Computed values

Crystal & Space group & System & Theory & Remark & Result \\
\hline
rhombohedral perovskite LaAlO3 & - & copper substituting for aluminum, total magnetic moment 1 μB for q = +1 and 2 μB for q = 0 & HISS & such values missed their lab check & effective vibrational quantum ħΩ at charge +1 along the generalized coordinate Q between charge states +1 and 0 42 meV; structural relaxation energy of the q = 0 state from the atomic positions of the q = +1 state 1.06 eV; electron–phonon coupling strength (Huang–Rhys factor) in charge state 0, from the geometry of charge state +1 20; effective vibrational quantum ħΩ at charge 0 along the generalized coordinate Q between charge states +1 and 0 46 meV; photoluminescence linewidth at 0 K for recombination of a conduction-band electron with the defect in charge state +1 0.59 eV \\
O3 adsorbed on β-Si3N4(0001) bearing 6.0 Si–H bonds and 6.0 NH groups per nm² & - & non-dissociative adsorption, θ = 0.67 nm⁻² & HSE06-D3//r²SCAN+rVV10 & not checked against measurements; the gap nearly closes, so it's sensitive to the cell and method; at best metastable, as a reacted form is lower in r2SCAN+rVV10 & energy of adsorption, negative when adsorption is favorable -0.21 eV \\
Si_Ga near the interface of the Si3N4-capped polar faces of GaN & - & 0.8 Å from the Si3N4/Ga-face GaN(0001) interface (interface 1), on the GaN side & TASK & one site in one model; one charge is only metastable; the same calculation in HSE06 missed its lab check & energy of the +1/0 transition level relative to the valence-band edge of GaN 3.39 eV; energy of the 0/-1 transition level relative to the valence-band edge of GaN 3.45 eV \\
ZrB2 & P6/mmm & Y on Zr's site & r²SCAN & - & net Bader charge of yttrium 1.55 e; Y site moment, m(Y) 0 μ_B; relaxation volume 4.5 Å³; minimum Y-B distance 2.58 angstrom; minimum Y-Zr distance 3.17 angstrom \\
reaction Ir(MeCp)(cod)* → Ir(MeCp)* + cod* on Ir(111) precovered with 0.6 (MeCp) per nm² & - & 1.61 nm² cell, cod: 1,5-cyclooctadiene & optB88-vdW//rev-vdW-DF2 & the same calculation in rev-vdW-DF2 missed its lab check on clean surfaces' barriers; DFT didn't follow the whole path & reaction barrier measured from the adsorbed reactant 1.96 eV; transition-state level on the energy profile, with the gas-phase reactant as zero 0.60 eV \\
SiI3N(CH3)2 adsorbate on a Si/Ti-terminated (131) slab of C54-type TiSi2 (bulk axes a < b < c) & - & - & detailed balance with unit sticking on r²SCAN+rVV10//rev-vdW-DF2 & the same calculation in rev-vdW-DF2 missed its lab check on binding energies; an adsorbed state has a lower form, perhaps behind a barrier; some starts fell apart, so it may be short-lived & base-10 logarithm of the desorption rate constant in s⁻¹ at 200 °C -0.2; base-10 logarithm of the desorption rate constant in s⁻¹ at 300 °C 2.9; base-10 logarithm of the desorption rate constant in s⁻¹ at 400 °C 5.1 \\
Al2 Cu1 & No. 140 & Mn_Cu + O_i defect complex, θ-type cell of 96 sites, r = 5.69 Å, zero common host neighbours, 4 Al around O & r²SCAN & - & minimum O-Al distance 1.91 angstrom \\
near-interface Al-O bond (regular, non-defective) in the Al2O3/Si(001) stack & - & 1.8 Å into the amorphous Al2O3 from interface 1, the upper (001) face of Si against Al2O3, total charge 0, reaction: Al-O + H2O → Al-OH + H-O & HISS & one path at one site in one model; an end point may not be fully relaxed; more than one step, with one saddle converged; not checked against measurements & reverse reaction barrier 0.82 eV \\
rock salt MgO & - & nitrogen substituting for oxygen complexed with scandium substituting for magnesium, ground-state configuration in each charge state & r²SCAN & the pair may not be bound; the supercell may bias an open shell's anisotropy; not checked against measurements & principal value of the isotropic elastic dipole tensor, P, for q = +2 and EF = E_VBM (positive = expansive) 10.9 eV \\
Pca2_1 Hf0.5Zr0.5O2 (100) slab in vacuum (6 cation layers) & - & polarization along the c axis, alternating Hf/Zr layers, coverage of 1 H2O per 26 Å² on each surface & HSE06 on r²SCAN+rVV10 geometries & not checked against measurements; the bare film is only metastable; sensitive to the arrangement of H & ionization potential change ΔI compared with the bare slab (bulk valence band top to vacuum level, both faces averaged) -0.69 eV \\
amorphous ternary oxide containing indium and gallium in a mole ratio of 1 to 5 & - & Ga atom (with a share of the trapped electrons; neighbours O at 1.89, 2.05 and 2.08 Å; H at 2.08 Å; nearest metal Ga at 2.77 Å; 1.44 Å from the defect) at an O vacancy holding one H (charge -1; as H on metal; the missing O was bonded to 4 Ga; nearest metals Ga at 1.4 Å, Ga at 1.8 Å, Ga at 2.3 Å, Ga at 2.5 Å and Ga at 3.3 Å) & LAK on r²SCAN geometries & such values missed their lab check; a learned potential made the glass; it may ionize in a larger cell; metals trap two of the electrons, and in HSE06 such forms are almost never as stable as charge +1 & C_Q(⁷¹Ga) -29.4 MHz; asymmetry ηQ of the quadrupole coupling tensor 0.76 \\
aqueous conversion of [Sn(C2O4)(OH)2(H2O)2] and C2H2O4 into [Sn(C2O4)2(H2O)2] with elimination of 2 H2O & - & ligand, in any protonation state: oxalate & PBE0-D3(BJ)/SMD//B3LYP-D4 with 12 explicit outer waters & not checked against measurements, and ωB97M-V/SMD's mean absolute error on binding constants is 2.5 log units & log10 equilibrium constant (25 °C) 5.3 \\
C & No. 227 & cadmium on a lattice site, total magnetic moment 3 μB for q = +1 and 2 μB for q = 0 & r²SCAN & this method missed its lab check & E(0/+1) - E_VBM 1.20 eV; E_CBM - E(0/+1) 3.16 eV \\
an O vacancy in amorphous In-Ga-Zn oxide (In:Ga:Zn = 1:2:1) & - & 171-atom sample no. 6 & HISS + transition-state theory with r²SCAN prefactors & a learned potential made the glass; not checked against measurements & base-10 logarithm of the diffusivity prefactor D0 in cm²/s in the +2 charge state, 100–400 °C -0.5 \\
corundum-type Ga2O3 & - & arsenic substituting for oxygen, q = +5, off-site relaxation to a geometry resembling As_i + neighboring vacancy & r²SCAN & - & arsenic–gallium separation for the 4th closest Ga in the combined coordination environment of As and its unrelaxed site 3.07 angstrom \\
OH/H-terminated Si0.5Ge0.5(100) (OH on Si and H on Ge in each dimer, alternating sides of the row) & - & etch step (*Ge)2(*GeH)Si(OH) + HCl(g) → (*Ge)2SiCl(OH) + *GeH2 (HCl breaking the Si-Ge dimer bond), at the silicon atom that originally has one 1.66 Å Si-O bond and 2.39, 2.39 and 2.46 Å Si-Ge bonds, losing the 2.46 Å bond, 1.22 nm² per cell & r²SCAN+rVV10 & its k-points omit Γ, so the gap may be too wide; one random arrangement of the alloy & theoretical band gap of the thin slab before the reaction step, including surface states 1.49 eV; theoretical Eg (thin slab with surface states, after the step, any gaseous product desorbed) 1.52 eV \\
w-AlN & - & carbon substituting for nitrogen complexed with zirconium substituting for aluminum, charge +1, spin 1/2, about C3v symmetry, nucleus: Al with 4 N at 1.89 Å, 4.26 Å from the atom with the most spin, mean of 6 alike & PBEsol on HSE06 geometries & the isotropic part lacks core polarization & ²⁷Al isotropic hyperfine coupling constant 0.24 MHz; ²⁷Al anisotropic hyperfine constant b (A∥ = a + 2b) 0.69 MHz \\
ordered Ga0.25Al0.75P & No. 215 & oxygen substituting for phosphorus, chemically ordered alloy & HSE & a charge may not be stable; this method missed its lab check & E(0/+1) - E_VBM 1.65 eV; E_CBM - E(0/+1) 0.66 eV; E(−1/0) - E_VBM 1.79 eV; E_CBM - E(−1/0) 0.52 eV \\
hydroxylated wurtzite ZnO(0001), with 5.6 bridging OH per nm² & - & ordered monolayer of the aminosilane C16H37NSi (O-H* + R-SiMe2(NMe2) → O-SiMe2R* + HNMe2, R = dodecyl), 2.22 molecules per square nanometre, with 2 in the computational cell & BEEF-vdW on rev-vdW-DF2 geometries & not checked against measurements; the polar slab has an unscreened field & reaction energy per molecule relative to the uncoated surface and gas-phase molecules (negative = favorable) -1.47 eV \\
ferroelectric t-BaTiO3(001) (P4mm) between (001)-oriented platinum plates with no voltage across them & - & thickness 17 cation planes, TiO2 ends, fcc Pt electrodes strained to the ferroelectric, ideal sharp monodomain model, complete Nb replacement of the top interface's outermost cations, polarized toward the top, plane 1 at the interface P points away from & r²SCAN+rVV10 & not checked against measurements & out-of-plane polar off-centering of cations relative to anions in cation plane 1 0.06 angstrom; out-of-plane polar off-centering of cations relative to anions in cation plane 2 0.15 angstrom; out-of-plane polar off-centering of cations relative to anions in cation plane 3 0.15 angstrom; out-of-plane polar off-centering of cations relative to anions in cation plane 4 0.14 angstrom; out-of-plane polar off-centering of cations relative to anions in cation plane 5 0.15 angstrom; out-of-plane polar off-centering of cations relative to anions in cation plane 6 0.14 angstrom \\
Rh(111) (clean surface) & - & ordered monolayer of the carboxylic acid C12H25NO2 (R-COOH → RCOO* + ½ H2, R = 11-aminoundecyl), 4.6 molecules per square nanometre, with 2 in the computational cell & BEEF-vdW on rev-vdW-DF2 geometries & this kind of calculation missed its lab check; such changes were mostly too negative & WF shift vs. uncoated substrate -2.07 eV \\
the reaction Ti(CH3CH(CH3)O)4* + H* → Ti(CH3CH(CH3)O)3* + CH3CH(CH3)OH* on Si/Ti-terminated Ti5Si3(0001) & - & - & rev-vdW-DF2 & this method missed its lab check; the program warned about an electronic state; the saddle is only one stage's, and another may be higher; a much lower path may exist; DFT didn't follow the whole path & energy barrier measured from the isolated adsorbed reactants 2.75 eV \\
(OH + H)/Si(100)-(2×1) (one pair per dimer, all OH on one side of the row) & - & surface Si atom (bonded to O and 2 Si, and to C of the adsorbate; 1.4 Å below the adsorbate-free surface's top heavy atom) beside reacted NiCp2 (inserted into a surface Si-Si bond), θ = 0.85 nm⁻² & PBEsol ΔSCF on r²SCAN+rVV10 geometries & its lab check passed, but had no case like this; the surface is metastable, as it has a lower form; other products may be lower & EB(Si 2p3/2) (adsorbate-free surface E_vac = 0, calibrated to one experimental line) 104.62 eV; ΔEB(Si 2p3/2) relative to the substrate line 0.91 eV \\
product complex of the gas-phase ligand exchange Hf(N(CH3)2)3Cp + Al(CH3)3 → Hf(N(CH3)2)2(CH3)Cp + Al(N(CH3)2)(CH3)2 & - & S = 0 & ωB97X-D3(BJ) & - & entropy with respect to the infinitely separated reactants (298 K, 1 bar) -257.3 J/(mol K); additional inter-reactant N–Al bond distance 1.93 angstrom; N-Al Mayer bond order (extra bond between the reactants) 0.60; q_Hirshfeld (first reactant fragment) 0.31 e \\